Relaxed structures from a DFT study of these cases:
- the reaction Al(dmae)2* + F* + Hdmae(g) → Al(dmae)3* + HF(g) (dmae = 2-dimethylaminoethoxide) at a top Al atom (originally bonded to 6 F) on α-AlF3(01-12) at its sixfold site
- the reaction Al(dmae)3* → Al vacancy + Al(dmae)3(g) (dmae = 2-dimethylaminoethoxide) at a top Al atom (originally bonded to 6 F) on α-AlF3(01-12) at its sixfold site
- the reaction Al* + 3 F* → Al vacancy + AlF3(g) at a top Al atom (originally bonded to 6 F) on α-AlF3(01-12) at its sixfold site
- the reaction Al* + 3 F* + 3 Hdmae(g) → Al vacancy + Al(dmae)3(g) + 3 HF(g) (dmae = 2-dimethylaminoethoxide) at a top Al atom (originally bonded to 6 F) on α-AlF3(01-12) at its sixfold site
- the vacancy left by removing a top Al atom (originally bonded to 6 F) and 3 F on α-AlF3(01-12) at its sixfold site
- the etch reaction AlF3(s) + 3 Hdmae(g) → Al(dmae)3(g) + 3 HF(g) (dmae = 2-dimethylaminoethoxide) of bulk AlF3 (R-3c)
- a top Al atom (originally bonded to 6 F) carrying 2 dmae (the surface has 2 F fewer; dmae = 2-dimethylaminoethoxide) on α-AlF3(01-12) at its sixfold site
- a top Al atom (originally bonded to 6 F) carrying 3 dmae (the surface has 3 F fewer; dmae = 2-dimethylaminoethoxide) on α-AlF3(01-12) at its sixfold site

They can include metastable forms and reference structures, such as a clean host or a free molecule. Learned potentials proposed many of the starting structures, and made any amorphous part.

A slab (Al48C12F141H30N3O3), relaxed in r2SCAN+rVV10 with the first 56 atoms held:
237
Lattice="13.872 0 0 0.5614 13.8607 0 0 0 30" pbc="T T F"
F 6.68 0.451 6
F 13.616 0.451 6.001
F 3.353 3.916 6
F 10.285 3.914 6.001
F 6.958 7.379 6.001
F 13.898 7.383 6
F 3.633 10.847 6
F 10.57 10.849 6
F 1.965 0.369 7.363
F 8.901 0.369 7.363
F 3.991 1.794 7.396
F 10.927 1.794 7.397
F 5.574 3.834 7.363
F 12.509 3.834 7.362
F 0.663 5.26 7.395
F 7.6 5.259 7.396
F 2.246 7.3 7.363
F 9.181 7.299 7.362
F 4.272 8.725 7.396
F 11.207 8.725 7.395
F 5.854 10.765 7.363
F 12.791 10.765 7.363
F 0.944 12.19 7.396
F 7.88 12.19 7.396
Al 0.153 0.141 7.579
Al 7.089 0.141 7.579
Al 3.762 3.606 7.579
Al 10.697 3.606 7.58
Al 0.434 7.072 7.579
Al 7.37 7.071 7.579
Al 4.042 10.536 7.579
Al 10.978 10.537 7.579
Al 3.605 0.18 7.966
Al 10.541 0.18 7.967
Al 0.277 3.646 7.966
Al 7.214 3.645 7.967
Al 3.886 7.111 7.966
Al 10.822 7.111 7.965
Al 0.559 10.576 7.966
Al 7.494 10.576 7.966
F 6.93 1.913 8.076
F 13.866 1.913 8.076
F 2.002 3.298 8.083
F 8.938 3.297 8.086
F 3.603 5.378 8.076
F 10.539 5.378 8.075
F 5.611 6.763 8.085
F 12.546 6.763 8.082
F 7.211 8.843 8.075
F 14.147 8.843 8.077
F 2.283 10.227 8.084
F 9.219 10.228 8.083
F 3.883 12.308 8.076
F 10.819 12.308 8.077
F 5.891 13.693 8.084
F 12.827 13.693 8.084
F 4.152 3.342 9.415
F 0.819 6.812 9.412
F 7.741 6.807 9.409
F 11.352 10.248 9.424
F 4.411 10.275 9.424
F 8 13.752 9.421
F 11.053 3.354 9.469
F 1.082 13.77 9.496
F 3.301 0.603 9.623
F 10.307 0.617 9.612
F 6.899 4.054 9.61
F 13.839 4.051 9.613
F 3.559 7.547 9.612
F 10.489 7.515 9.614
F 7.166 10.985 9.606
F 14.113 11.004 9.618
F 2.139 4.082 10.845
F 12.656 7.53 10.841
F 11.536 12.372 10.835
F 5.462 0.608 10.898
F 9.066 4.052 10.928
F 4.27 5.503 10.879
F 11.191 5.462 10.944
F 5.715 7.557 10.883
F 7.861 8.931 10.881
F 0.954 8.963 10.88
F 2.402 11.01 10.88
F 9.341 10.964 10.885
F 4.568 12.42 10.903
F 12.435 0.613 10.979
F 0.692 2.011 10.996
F 7.61 2.015 10.959
Al 3.88 3.753 11.118
Al 0.533 7.224 11.116
Al 7.471 7.205 11.118
Al 4.148 10.688 11.135
Al 11.099 10.658 11.146
Al 7.221 0.252 11.17
Al 10.816 3.707 11.242
Al 10.715 0.231 11.344
Al 0.294 0.282 11.291
Al 0.417 3.758 11.336
Al 7.347 3.756 11.327
Al 4.001 7.232 11.344
Al 10.945 7.195 11.34
Al 7.614 10.664 11.326
Al 3.758 0.296 11.362
Al 0.688 10.691 11.356
F 7.055 5.525 11.543
F 9.517 13.712 11.451
F 10.434 1.978 11.647
F 3.498 2.063 11.622
F 5.592 3.435 11.608
F 12.554 3.407 11.619
F 14.025 5.53 11.58
F 2.25 6.904 11.616
F 9.181 6.887 11.61
F 3.745 8.992 11.621
F 10.702 8.961 11.612
F 5.852 10.338 11.601
F 12.818 10.328 11.626
F 7.362 12.401 11.586
F 14.318 12.431 11.656
F 2.588 13.808 11.662
F 14.074 7.727 12.839
F 6.925 0.6 12.891
F 3.609 4.244 12.861
F 7.143 7.581 12.889
F 10.794 11.139 12.89
F 3.823 11.161 12.885
F 0.889 3.565 13.022
F 10.541 4.101 12.985
F 7.955 10.341 13.036
F 11.802 13.656 13.029
F 4.138 0.046 13.107
F 0.076 0.624 13.117
F 7.685 3.709 13.063
F 4.367 6.983 13.081
F 11.346 6.95 13.052
F 1.091 10.47 13.1
F 9.15 0.521 13.735
F 11.027 2.023 14.34
F 12.672 4.203 14.264
F 0.974 5.696 14.264
F 9.275 7.56 14.379
F 11.488 9.046 14.379
F 5.981 11.042 14.371
F 12.913 11.071 14.421
F 8.251 12.465 14.397
F 4.294 2.204 14.474
Al 3.946 3.928 14.508
Al 0.608 7.392 14.477
Al 7.546 7.362 14.542
F 2.36 7.653 14.454
F 4.5 9.114 14.469
Al 4.233 10.855 14.526
Al 7.57 0.399 14.591
F 5.708 4.209 14.609
Al 11.157 10.788 14.559
Al 10.662 0.297 14.702
F 2.212 0.667 14.703
F 1.156 12.586 14.722
F 7.045 2.117 14.777
Al 10.985 3.798 14.765
Al 0.507 4.005 14.787
Al 7.734 10.787 14.833
Al 4.036 0.404 14.923
Al 0.375 0.514 14.947
Al 7.479 3.811 14.865
F 7.794 5.624 14.858
Al 11.069 7.3 14.859
Al 4.101 7.375 14.91
Al 0.781 10.821 14.924
F 0.184 2.275 15.003
F 9.189 3.537 15.041
F 9.48 10.321 14.969
F 5.839 0.049 15.051
F 2.335 3.62 15.079
F 3.79 5.576 15.121
F 10.704 5.568 15.06
F 5.894 7.049 15.099
F 12.885 7.012 15.096
F 0.467 9.018 15.086
F 7.377 8.985 15.144
F 2.607 10.551 15.144
F 4.195 12.474 15.199
O 12.406 0.259 15.448
O 10.916 12.409 15.378
O 8.818 0.734 15.96
F 11.316 3.428 16.396
F 0.308 4.527 16.374
F 7.436 11.166 16.448
F 3.871 7.714 16.534
F 10.757 7.738 16.456
F 4.086 0.779 16.575
H 11.172 10.065 16.575
F 14.313 10.974 16.575
H 9.384 11.935 16.724
C 10.453 12.124 16.744
C 12.242 0.19 16.88
N 7.3 3.658 16.916
N 0.722 0.76 17.044
H 5.195 3.454 17.034
H 5.783 5.148 17.025
H 6.542 1.681 17.074
H 2.577 1.777 17.128
H 11.251 0.561 17.158
C 8.698 1.435 17.185
H 1.134 2.839 17.19
H 12.902 13.013 17.201
H 9.568 2.09 17.302
H 13.019 2.115 17.308
H 9.333 4.194 17.299
H 8.185 5.539 17.328
C 11.251 10.946 17.273
H 12.311 11.196 17.294
H 2.837 13.24 17.331
C 7.414 2.232 17.431
C 5.971 4.138 17.384
H 1.214 12.53 17.443
H 10.628 12.981 17.379
C 13.241 1.075 17.55
C 1.57 1.897 17.5
C 8.332 4.494 17.596
C 1.82 13.396 17.685
H 8.719 0.709 18.011
H 9.506 8.972 18.106
H 8.772 10.586 18.23
H 7.313 2.318 18.519
H 5.943 4.138 18.477
H 13.205 0.948 18.639
H 1.594 1.873 18.595
N 10.852 10.546 18.598
H 8.22 4.392 18.679
H 11.927 8.705 18.653
C 9.529 9.928 18.651
H 1.848 13.539 18.77
C 11.852 9.663 19.189
H 12.829 10.148 19.172
H 9.277 9.741 19.696
H 11.58 9.462 20.226

A slab (Al48C12F141H30N3O3), relaxed in r2SCAN+rVV10 with the first 56 atoms held:
237
Lattice="13.872 0 0 0.5614 13.8607 0 0 0 30" pbc="T T F"
F 6.68 0.451 6
F 13.616 0.451 6.001
F 3.353 3.916 6
F 10.285 3.914 6.001
F 6.958 7.379 6.001
F 13.898 7.383 6
F 3.633 10.847 6
F 10.57 10.849 6
F 1.965 0.369 7.363
F 8.901 0.369 7.363
F 3.991 1.794 7.396
F 10.927 1.794 7.397
F 5.574 3.834 7.363
F 12.509 3.834 7.362
F 0.663 5.26 7.395
F 7.6 5.259 7.396
F 2.246 7.3 7.363
F 9.181 7.299 7.362
F 4.272 8.725 7.396
F 11.207 8.725 7.395
F 5.854 10.765 7.363
F 12.791 10.765 7.363
F 0.944 12.19 7.396
F 7.88 12.19 7.396
Al 0.153 0.141 7.579
Al 7.089 0.141 7.579
Al 3.762 3.606 7.579
Al 10.697 3.606 7.58
Al 0.434 7.072 7.579
Al 7.37 7.071 7.579
Al 4.042 10.536 7.579
Al 10.978 10.537 7.579
Al 3.605 0.18 7.966
Al 10.541 0.18 7.967
Al 0.277 3.646 7.966
Al 7.214 3.645 7.967
Al 3.886 7.111 7.966
Al 10.822 7.111 7.965
Al 0.559 10.576 7.966
Al 7.494 10.576 7.966
F 6.93 1.913 8.076
F 13.866 1.913 8.076
F 2.002 3.298 8.083
F 8.938 3.297 8.086
F 3.603 5.378 8.076
F 10.539 5.378 8.075
F 5.611 6.763 8.085
F 12.546 6.763 8.082
F 7.211 8.843 8.075
F 14.147 8.843 8.077
F 2.283 10.227 8.084
F 9.219 10.228 8.083
F 3.883 12.308 8.076
F 10.819 12.308 8.077
F 5.891 13.693 8.084
F 12.827 13.693 8.084
F 4.16 3.336 9.407
F 11.064 3.345 9.434
F 0.829 6.814 9.413
F 7.747 6.797 9.416
F 4.41 10.267 9.414
F 8.029 13.719 9.394
F 11.314 10.298 9.493
F 1.057 13.768 9.495
F 10.289 0.547 9.638
F 3.259 0.615 9.606
F 6.901 4.089 9.605
F 13.856 4.067 9.607
F 3.577 7.546 9.614
F 10.495 7.532 9.61
F 7.2 11.009 9.61
F 14.111 10.995 9.621
F 5.435 0.593 10.806
F 7.602 2.017 10.847
F 2.162 4.086 10.833
F 12.678 7.541 10.84
F 9.066 4.057 10.905
F 4.295 5.499 10.87
F 11.216 5.477 10.893
F 5.741 7.538 10.892
F 7.869 8.937 10.87
F 0.977 8.962 10.887
F 2.391 11.001 10.882
F 4.543 12.416 10.865
F 12.404 0.603 11.029
F 0.69 2.003 10.968
F 9.346 11.003 11.017
F 11.495 12.375 10.989
Al 7.194 0.271 11.087
Al 3.895 3.751 11.11
Al 0.553 7.223 11.119
Al 7.498 7.197 11.124
Al 4.137 10.684 11.119
Al 10.836 3.713 11.181
Al 0.27 0.282 11.29
Al 3.729 0.291 11.322
Al 7.36 3.742 11.318
Al 0.437 3.754 11.325
Al 4.022 7.224 11.345
Al 10.966 7.205 11.329
Al 7.612 10.674 11.327
Al 11.099 10.659 11.294
Al 10.682 0.243 11.421
Al 0.677 10.687 11.365
F 10.404 2.001 11.598
F 3.503 2.058 11.608
F 5.607 3.412 11.578
F 12.572 3.394 11.57
F 7.096 5.504 11.604
F 14.044 5.526 11.581
F 2.275 6.895 11.615
F 9.205 6.877 11.613
F 3.764 8.985 11.617
F 10.683 8.953 11.633
F 12.83 10.301 11.645
F 5.849 10.354 11.573
F 7.344 12.438 11.599
F 2.567 13.806 11.648
F 9.458 13.787 11.558
F 14.309 12.429 11.652
F 6.804 0.762 12.782
F 14.12 7.739 12.841
F 10.578 4.122 12.878
F 3.687 4.249 12.86
F 7.189 7.602 12.885
F 3.802 11.15 12.859
F 4.116 0.003 13.049
F 0.979 3.525 12.985
F 11.384 7.02 13.04
F 7.919 10.326 13.029
F 0.06 0.629 13.111
F 7.638 3.51 13.071
F 4.408 6.989 13.083
F 1.022 10.495 13.136
F 10.915 11.014 13.116
F 11.642 13.722 13.129
F 9.017 0.631 14.002
F 11.255 2.071 14.132
F 12.796 4.29 14.089
F 1.102 5.699 14.173
F 4.321 2.161 14.332
F 5.949 11.084 14.263
F 8.17 12.488 14.333
Al 7.353 0.364 14.363
Al 4.02 3.891 14.504
Al 7.577 7.33 14.53
Al 0.677 7.376 14.468
F 9.299 7.564 14.514
F 2.424 7.668 14.48
F 4.563 9.11 14.497
Al 4.226 10.846 14.495
F 2.185 0.691 14.616
Al 11.126 3.787 14.604
Al 0.579 4.028 14.73
F 7.826 5.561 14.685
F 11.44 8.983 14.666
F 1.159 12.59 14.748
F 5.788 4.064 14.762
F 10.715 5.506 14.83
Al 7.657 10.771 14.79
F 12.893 11.052 14.753
Al 3.953 0.41 14.852
Al 0.369 0.541 14.931
Al 10.69 0.491 14.888
F 9.324 3.508 14.912
Al 7.612 3.739 14.891
Al 11.135 7.209 14.868
Al 4.159 7.357 14.92
F 5.743 0.012 14.956
F 0.204 2.312 15
F 9.374 10.389 14.991
Al 0.805 10.815 14.976
Al 11.123 10.765 14.955
F 7.178 1.987 15.052
F 2.407 3.591 15.063
F 3.879 5.546 15.1
F 12.962 6.949 15.057
F 5.95 6.993 15.112
F 0.498 8.993 15.118
F 7.337 8.972 15.114
F 2.627 10.505 15.091
F 4.151 12.476 15.165
O 12.463 0.272 15.484
O 10.817 12.533 15.519
O 9.734 1.265 16.189
F 11.616 3.55 16.208
F 0.407 4.631 16.291
F 7.262 11.202 16.377
F 4.051 0.861 16.479
F 10.873 7.187 16.538
F 3.944 7.669 16.55
F 0.72 10.96 16.663
H 9.123 12.115 16.676
C 10.143 12.476 16.809
N 7.682 3.799 16.949
H 9.603 8.64 16.912
C 13.01 13.807 16.887
H 9.573 4.801 16.977
H 13.353 12.778 17.01
N 0.822 0.781 17.052
H 2.559 1.985 17.109
H 5.935 4.998 17.109
H 8.156 5.856 17.138
N 10.995 10.24 17.104
H 1.02 2.89 17.208
H 10.076 13.473 17.218
H 11.439 0.046 17.272
H 5.663 3.236 17.261
H 12.174 8.503 17.334
H 3.088 13.44 17.32
H 7.41 1.74 17.359
H 12.974 1.927 17.41
C 9.568 1.97 17.365
C 8.583 4.893 17.413
H 13.069 10.042 17.449
H 8.887 10.194 17.39
H 1.555 12.547 17.411
C 1.553 1.994 17.503
H 10.3 2.775 17.463
C 6.329 4.064 17.51
C 9.74 9.534 17.5
C 13.329 0.912 17.603
C 8.148 2.504 17.606
C 12.151 9.522 17.698
C 10.904 11.57 17.732
C 2.06 13.471 17.666
H 11.912 11.931 17.903
H 9.721 1.309 18.244
H 8.661 4.856 18.503
H 1.606 1.965 18.598
H 6.391 4.146 18.598
H 9.835 9.244 18.551
H 13.338 0.731 18.686
H 8.07 2.7 18.682
H 10.402 11.5 18.705
H 12.031 9.498 18.787
H 2.067 13.595 18.755

A slab (Al48C12F141H30N3O3), relaxed in r2SCAN+rVV10 with the first 56 atoms held:
237
Lattice="13.872 0 0 0.5614 13.8607 0 0 0 30" pbc="T T F"
F 6.68 0.451 6
F 13.616 0.451 6.001
F 3.353 3.916 6
F 10.285 3.914 6.001
F 6.958 7.379 6.001
F 13.898 7.383 6
F 3.633 10.847 6
F 10.57 10.849 6
F 1.965 0.369 7.363
F 8.901 0.369 7.363
F 3.991 1.794 7.396
F 10.927 1.794 7.397
F 5.574 3.834 7.363
F 12.509 3.834 7.362
F 0.663 5.26 7.395
F 7.6 5.259 7.396
F 2.246 7.3 7.363
F 9.181 7.299 7.362
F 4.272 8.725 7.396
F 11.207 8.725 7.395
F 5.854 10.765 7.363
F 12.791 10.765 7.363
F 0.944 12.19 7.396
F 7.88 12.19 7.396
Al 0.153 0.141 7.579
Al 7.089 0.141 7.579
Al 3.762 3.606 7.579
Al 10.697 3.606 7.58
Al 0.434 7.072 7.579
Al 7.37 7.071 7.579
Al 4.042 10.536 7.579
Al 10.978 10.537 7.579
Al 3.605 0.18 7.966
Al 10.541 0.18 7.967
Al 0.277 3.646 7.966
Al 7.214 3.645 7.967
Al 3.886 7.111 7.966
Al 10.822 7.111 7.965
Al 0.559 10.576 7.966
Al 7.494 10.576 7.966
F 6.93 1.913 8.076
F 13.866 1.913 8.076
F 2.002 3.298 8.083
F 8.938 3.297 8.086
F 3.603 5.378 8.076
F 10.539 5.378 8.075
F 5.611 6.763 8.085
F 12.546 6.763 8.082
F 7.211 8.843 8.075
F 14.147 8.843 8.077
F 2.283 10.227 8.084
F 9.219 10.228 8.083
F 3.883 12.308 8.076
F 10.819 12.308 8.077
F 5.891 13.693 8.084
F 12.827 13.693 8.084
F 4.142 3.334 9.406
F 11.06 3.357 9.437
F 0.815 6.808 9.417
F 7.749 6.805 9.416
F 4.419 10.263 9.41
F 8.041 13.722 9.399
F 11.322 10.288 9.493
F 1.056 13.768 9.501
F 10.281 0.544 9.631
F 3.281 0.614 9.608
F 6.888 4.108 9.595
F 13.841 4.051 9.612
F 3.568 7.546 9.612
F 10.511 7.524 9.622
F 7.202 11.034 9.602
F 14.118 10.992 9.621
F 5.46 0.61 10.842
F 7.599 2.032 10.8
F 2.129 4.063 10.841
F 7.88 8.958 10.836
F 9.056 4.085 10.901
F 4.272 5.493 10.863
F 11.206 5.48 10.92
F 5.736 7.546 10.876
F 12.667 7.528 10.888
F 0.976 8.946 10.887
F 2.403 10.99 10.871
F 4.566 12.414 10.851
F 0.678 1.994 10.993
F 9.368 11.014 11.002
F 11.507 12.375 10.967
Al 7.216 0.293 11.093
F 12.41 0.599 11.062
Al 3.871 3.746 11.111
Al 0.55 7.211 11.126
Al 7.49 7.218 11.125
Al 4.153 10.68 11.113
Al 10.812 3.726 11.187
Al 0.289 0.265 11.296
Al 3.751 0.285 11.324
Al 0.412 3.743 11.338
Al 7.338 3.76 11.305
Al 4.023 7.218 11.342
Al 7.628 10.692 11.309
Al 11.116 10.656 11.291
Al 10.683 0.246 11.385
Al 10.954 7.2 11.366
Al 0.694 10.671 11.36
F 10.368 2.008 11.547
F 3.497 2.046 11.609
F 5.582 3.425 11.566
F 12.546 3.406 11.586
F 7.079 5.527 11.598
F 14.036 5.516 11.59
F 2.272 6.888 11.617
F 9.194 6.891 11.62
F 3.773 8.981 11.616
F 12.845 10.294 11.634
F 5.868 10.358 11.567
F 7.362 12.459 11.595
F 2.591 13.786 11.64
F 9.475 13.808 11.599
F 10.696 8.95 11.665
F 14.322 12.412 11.656
F 6.945 0.821 12.807
F 3.583 4.231 12.846
F 3.813 11.156 12.842
F 10.573 4.135 12.91
F 7.206 7.703 12.867
F 14.111 7.705 12.852
F 4.183 0 13.037
F 0.862 3.527 13.03
F 7.631 3.454 13.012
F 7.975 10.364 13
F 0.116 0.587 13.115
F 4.433 6.956 13.066
F 11.306 6.953 13.113
F 1.044 10.449 13.125
F 10.971 11.018 13.115
F 11.559 13.68 13.102
F 11.425 2.012 13.782
F 5.987 11.096 14.21
F 8.248 12.582 14.246
F 1.028 5.64 14.259
F 7.821 5.62 14.334
Al 7.387 0.456 14.422
F 4.325 2.165 14.38
F 12.699 4.068 14.428
F 2.424 7.618 14.402
F 4.611 9.091 14.414
F 2.274 0.661 14.55
F 9.109 0.788 14.529
Al 3.993 3.904 14.483
F 5.719 4.156 14.454
Al 0.68 7.343 14.474
Al 7.577 7.358 14.515
Al 4.268 10.82 14.466
Al 10.979 3.569 14.608
F 9.317 7.512 14.656
F 11.42 8.982 14.747
Al 7.698 10.84 14.737
F 1.295 12.515 14.712
Al 4.023 0.387 14.848
Al 10.966 0.564 14.786
F 9.202 3.498 14.839
Al 7.482 3.875 14.829
Al 0.579 3.951 14.821
F 12.947 11.043 14.761
Al 0.529 0.46 14.92
Al 4.172 7.348 14.898
F 6.353 13.858 14.945
Al 11.125 7.142 14.954
F 9.417 10.507 14.97
Al 0.868 10.761 14.965
Al 11.171 10.806 14.96
F 7.114 2.063 15.096
F 0.312 2.216 15.057
F 2.396 3.581 15.077
F 10.796 5.339 15.069
F 3.847 5.556 15.109
F 12.956 6.925 15.069
F 5.966 7.024 15.124
F 0.518 8.954 15.125
F 7.394 9.032 15.077
F 2.681 10.432 15.071
F 4.188 12.443 15.137
O 12.646 0.173 15.405
O 10.946 12.664 15.464
O 10.919 2.175 15.984
F 7.31 11.332 16.306
F 0.402 4.511 16.399
F 4.081 0.76 16.485
F 7.332 4.254 16.457
F 3.883 7.762 16.489
H 9.127 12.42 16.475
F 10.962 7.218 16.631
F 0.786 10.907 16.649
C 10.157 12.724 16.671
C 13.131 13.708 16.81
H 9.689 8.756 16.911
H 13.392 12.657 16.933
H 9.097 2.357 16.982
N 0.966 0.651 17.054
N 10.944 10.462 17.106
H 10.121 13.748 17.052
H 11.561 0.013 17.168
H 2.677 1.9 17.181
C 10.173 2.366 17.193
H 10.443 4.496 17.205
H 1.11 2.761 17.27
H 8.831 10.274 17.291
H 3.234 13.314 17.345
H 12.163 8.771 17.386
H 1.697 12.419 17.401
H 13.117 1.79 17.461
C 9.721 9.681 17.469
H 13.018 10.327 17.52
C 13.463 0.759 17.579
C 1.662 1.872 17.551
H 12.343 5.543 17.747
C 12.103 9.793 17.749
C 10.764 11.806 17.709
C 2.2 13.34 17.671
H 10.39 1.532 17.871
C 10.513 3.66 17.905
H 11.736 12.162 18.035
N 11.849 3.649 18.486
H 9.782 9.438 18.533
H 13.447 0.511 18.648
H 1.691 1.815 18.645
H 10.119 11.742 18.591
H 9.73 3.843 18.665
C 12.353 5 18.688
H 11.949 9.768 18.833
H 2.184 13.457 18.76
H 13.382 4.951 19.045
H 11.748 5.56 19.423
H 11.509 1.899 19.608
C 11.876 2.919 19.739
H 12.903 2.861 20.106
H 11.258 3.403 20.517

A slab (Al48C12F141H30N3O3), relaxed in r2SCAN+rVV10 with the first 56 atoms held:
237
Lattice="13.872 0 0 0.5614 13.8607 0 0 0 30" pbc="T T F"
F 6.68 0.451 6
F 13.616 0.451 6.001
F 3.353 3.916 6
F 10.285 3.914 6.001
F 6.958 7.379 6.001
F 13.898 7.383 6
F 3.633 10.847 6
F 10.57 10.849 6
F 1.965 0.369 7.363
F 8.901 0.369 7.363
F 3.991 1.794 7.396
F 10.927 1.794 7.397
F 5.574 3.834 7.363
F 12.509 3.834 7.362
F 0.663 5.26 7.395
F 7.6 5.259 7.396
F 2.246 7.3 7.363
F 9.181 7.299 7.362
F 4.272 8.725 7.396
F 11.207 8.725 7.395
F 5.854 10.765 7.363
F 12.791 10.765 7.363
F 0.944 12.19 7.396
F 7.88 12.19 7.396
Al 0.153 0.141 7.579
Al 7.089 0.141 7.579
Al 3.762 3.606 7.579
Al 10.697 3.606 7.58
Al 0.434 7.072 7.579
Al 7.37 7.071 7.579
Al 4.042 10.536 7.579
Al 10.978 10.537 7.579
Al 3.605 0.18 7.966
Al 10.541 0.18 7.967
Al 0.277 3.646 7.966
Al 7.214 3.645 7.967
Al 3.886 7.111 7.966
Al 10.822 7.111 7.965
Al 0.559 10.576 7.966
Al 7.494 10.576 7.966
F 6.93 1.913 8.076
F 13.866 1.913 8.076
F 2.002 3.298 8.083
F 8.938 3.297 8.086
F 3.603 5.378 8.076
F 10.539 5.378 8.075
F 5.611 6.763 8.085
F 12.546 6.763 8.082
F 7.211 8.843 8.075
F 14.147 8.843 8.077
F 2.283 10.227 8.084
F 9.219 10.228 8.083
F 3.883 12.308 8.076
F 10.819 12.308 8.077
F 5.891 13.693 8.084
F 12.827 13.693 8.084
F 4.151 3.344 9.416
F 0.816 6.812 9.411
F 7.742 6.815 9.406
F 11.346 10.247 9.425
F 4.412 10.274 9.42
F 11.052 3.35 9.467
F 1.079 13.77 9.486
F 8.016 13.769 9.461
F 3.316 0.613 9.62
F 10.252 0.623 9.602
F 6.907 4.031 9.616
F 13.839 4.054 9.612
F 3.558 7.547 9.609
F 10.491 7.517 9.613
F 7.173 10.984 9.61
F 14.108 11.008 9.614
F 2.14 4.086 10.848
F 12.654 7.533 10.841
F 11.515 12.376 10.807
F 12.425 0.61 10.947
F 9.066 4.051 10.938
F 4.268 5.503 10.877
F 11.194 5.463 10.939
F 5.714 7.568 10.885
F 7.864 8.934 10.891
F 0.949 8.965 10.874
F 2.398 11.015 10.869
F 9.339 10.969 10.899
F 4.564 12.422 10.889
F 5.474 0.611 10.962
F 0.683 2.012 10.991
F 7.616 2.017 11.017
Al 3.881 3.755 11.122
Al 0.531 7.226 11.115
Al 7.471 7.208 11.118
Al 4.145 10.689 11.13
Al 11.095 10.656 11.149
Al 7.234 0.255 11.227
Al 10.818 3.713 11.238
Al 10.706 0.239 11.29
Al 0.288 0.282 11.279
Al 0.418 3.763 11.335
Al 7.345 3.764 11.349
Al 3.999 7.233 11.34
Al 10.944 7.195 11.342
Al 0.686 10.692 11.349
Al 7.611 10.663 11.338
Al 3.75 0.297 11.353
F 7.04 5.532 11.513
F 10.443 1.977 11.64
F 3.488 2.066 11.614
F 5.591 3.433 11.611
F 12.555 3.407 11.613
F 14.021 5.532 11.579
F 2.247 6.905 11.61
F 9.183 6.882 11.604
F 3.739 8.993 11.612
F 10.7 8.962 11.616
F 5.849 10.341 11.6
F 12.814 10.336 11.62
F 7.371 12.4 11.597
F 14.303 12.434 11.645
F 9.542 13.746 11.575
F 2.573 13.806 11.637
F 14.074 7.731 12.837
F 3.625 4.237 12.872
F 7.155 7.56 12.893
F 10.805 11.141 12.897
F 3.82 11.152 12.874
F 7.041 0.557 12.961
F 0.899 3.567 13.016
F 10.544 4.094 12.979
F 11.759 13.628 12.97
F 4.074 0.037 13.083
F 0.046 0.614 13.106
F 7.66 3.79 13.089
F 11.351 6.949 13.051
F 4.357 6.972 13.072
F 7.941 10.338 13.051
F 1.091 10.473 13.089
F 12.683 4.229 14.236
F 9.184 0.628 14.294
F 11.171 1.998 14.276
F 0.98 5.702 14.262
F 9.285 7.552 14.369
F 4.505 9.098 14.433
F 11.494 9.05 14.388
F 5.963 11.036 14.416
F 12.921 11.092 14.405
F 8.223 12.454 14.426
F 4.263 2.193 14.49
Al 3.942 3.923 14.526
Al 0.607 7.398 14.477
F 2.356 7.665 14.458
Al 4.217 10.831 14.516
Al 10.877 0.254 14.616
F 2.183 0.709 14.643
Al 7.557 7.341 14.55
Al 11.164 10.791 14.575
F 7.007 2.137 14.712
Al 11.003 3.786 14.745
F 5.69 4.205 14.721
F 1.205 12.585 14.706
Al 7.428 0.368 14.764
Al 0.505 4.014 14.78
Al 3.956 0.381 14.896
Al 0.414 0.522 14.943
Al 7.488 3.794 14.916
F 7.827 5.615 14.917
Al 11.07 7.294 14.863
Al 4.103 7.37 14.901
Al 0.789 10.825 14.916
Al 7.729 10.779 14.859
F 0.178 2.281 14.987
F 9.212 3.48 15.014
F 9.491 10.341 14.985
F 6.248 13.854 14.962
F 2.325 3.622 15.085
F 3.764 5.582 15.118
F 10.708 5.554 15.063
F 5.894 7.031 15.071
F 12.887 7.009 15.097
F 0.448 9.026 15.08
F 7.39 8.966 15.149
F 2.597 10.496 15.135
F 4.095 12.454 15.153
O 12.501 0.221 15.441
O 10.963 12.451 15.367
F 11.372 3.377 16.35
O 7.918 0.579 16.44
F 0.296 4.527 16.368
F 3.889 7.73 16.522
F 10.755 7.739 16.456
F 7.44 11.124 16.48
F 3.971 0.681 16.56
H 11.23 10.172 16.582
F 14.315 11 16.562
H 5.628 2.343 16.664
H 9.403 11.988 16.685
C 10.465 12.203 16.733
C 12.232 0.297 16.863
H 11.245 0.752 17.028
N 7.267 3.655 16.964
H 5.547 4.924 17.03
N 0.727 0.806 17.059
H 2.608 1.769 17.218
H 13.056 2.215 17.239
H 1.195 2.874 17.187
H 9.155 2.768 17.337
H 7.096 5.745 17.277
C 11.283 11.055 17.293
H 12.34 11.317 17.313
H 10.579 13.096 17.336
H 12.804 13.148 17.268
C 6.462 2.428 17.358
H 9.141 4.528 17.427
H 2.781 13.238 17.422
C 7.181 1.072 17.509
C 13.242 1.179 17.518
C 1.588 1.926 17.536
C 6.531 4.839 17.486
H 1.133 12.584 17.474
C 8.579 3.627 17.665
C 1.757 13.433 17.734
H 6.361 0.39 17.785
H 9.496 9.119 18.073
H 6.036 2.633 18.347
H 8.805 10.74 18.296
H 7.838 1.136 18.387
H 13.174 1.089 18.608
H 1.554 1.926 18.632
H 6.412 4.748 18.568
H 11.926 8.771 18.613
N 10.891 10.634 18.607
H 8.41 3.578 18.745
C 9.556 10.045 18.664
H 1.745 13.585 18.819
H 12.869 10.185 19.14
C 11.882 9.721 19.167
H 9.327 9.81 19.704
H 11.623 9.507 20.204
